formula	case	theory	remark	shortest bond length Zr-Cl [Å]	longest bond length Zr-Cl [Å]	shortest bond length Zr-O (to the surface) [Å]	longest bond length Zr-O (to the surface) [Å]	height above the adsorbate-free surface's top heavy atom [Å]
hydroxylated (001) surface of anatase TiO2 with 4.7 terminal OH groups per nm²	Zr atom (in Cl3Zr; bonded to 3 Cl, and to 2 O of the surface) of the adsorbed product of the step O-H* + ZrCl4 → O-ZrCl3* + HCl, θ = 0.78 nm⁻²	r²SCAN+rVV10	the real surface's full reconstruction is left out; the product may have lower forms	2.36	2.44	1.95	2.22	1.4